Calculated properties

Task: estimate the RPBE//rev-vdW-DF2 result for the reaction Rh(cod)(Cp)* → Rh(cyclo[CCHCHCHCH])(cod)* + H* on Rh(211) precovered with 7.9 NH per nm² (1.78 nm² cell, cod: 1,5-cyclooctadiene).
Answer: transition-state energy relative to the gas-phase reactant 1.63 eV